Within a mean-field microkinetic model on RPBE//rev-vdW-DF2 (worse than guessing on published processes), thermal ALD of Rh on Rh(211) using Rh(acac)(CO)2 and Al(CH3)3 (doses: 10 Pa for 2 s then 100 Pa for 10 s, with 5 s purges, acac: acetylacetonate) (remark: this model missed its lab check; every site acts as a step edge in the model; the precursor already loosens a ligand as it lands; the model has no sink for the precursor's carbon, so any that stays limits growth; saturation is unsure, as dense layers rebuild the surface; no growth of Rh, with solid C favoured; that may be false, as this functional puts deposition too far uphill) is found to have a net per-cycle Rh growth at 100 °C of 0.00 atoms/nm² and a net per-cycle Rh growth at 200 °C of 0.00 atoms/nm².